Computed values

nickeline (AsNi), (10-10) surface, 9.4 Å slab | DFT (r2SCAN) | avg. NN distance r_NN 2.367 Å | geometric slab thickness excluding atomic radii 8.031 Å | minimum interatomic distance 2.348 Å
CCsNO (No. 62), (010) surface, 9.6 Å slab | DFT (PBEsol) | avg. NN distance r_NN 1.675 Å | geometric slab thickness excluding atomic radii 7.237 Å | minimum interatomic distance 1.200 Å